First-principles data

We ran r²SCAN+rVV10 on Tl4Cu3AgS4 (I-42m) (remark: doubtful: the cell and its end members may not have kept one structure) and found that its energy of mixing from TlCuS and TlAgS in the P4/nmm structure is 20.64 meV/atom. We ran HISS on Na2HgSiS4 (I-42m, No. 121) (-4.5% [110] uniaxial strain) and found that its calculated band gap is 2.87 eV. We ran DFT (PBEsol) on ordered HgS0.25Se0.25Te0.5 (P3m1, No. 156) and found that its bulk modulus is 46 GPa. When K2Ag2ThS4 (C2/m, No. 12) (-0.8% [100] uniaxial strain) is calculated with SevenNet-0 (machine-learned potential), the energy relative to the unstrained cell is 0.270 meV/atom and the uniaxial stress, positive in tension is -0.418 GPa.